| Crystal | Symmetry | System | Method | Remark | Result |
|---|---|---|---|---|---|
| LaPd2Sc | P4/mmm | neutral missing La atom, 32 atoms/cell | r2SCAN | - | avg. 1NN radial relaxation around the defect (+ outward, − inward) -0.062 Å; largest atomic shift in the host crystal 0.424 Å |
| KNaNb2O6 | Pm | Li substitutional on K, 1-in-4 replacement | LDA | doubtful: it includes the strain energy of another functional's geometry | ΔE_sub 0.47 eV |
| C8Hf2Nb2TaTi3 | P1 | - | PBEsol | - | E_form -0.86 eV/atom |
| AuCoIr2La6 | R3 | Li substitutional on Au, 1-in-4 replacement | r2SCAN | - | density of states N(E) averaged over approximately E_F ± 0.4 eV 0.785 states/eV per atom |
| HfMg2O4(010) surface | C2/m | 8.2 Å thick film | HSE06 | - | calculated smallest direct gap 3.190 eV |
| RhSnZr | P-62c | Ag substitutional on Rh (9-fold site), 1-in-12 replacement | vdW-DF2 | doubtful: it includes the strain energy of another functional's geometry | ΔE_sub 2.25 eV |
| AgCu3Te4Ti | I222 | - | PBEsol | - | atomic volume 24.0 Å³/atom |
| OSiY(11-20) surface | R-3m | 3.8 Å thick film | r2SCAN | - | CBM depth below vacuum 3.23 eV |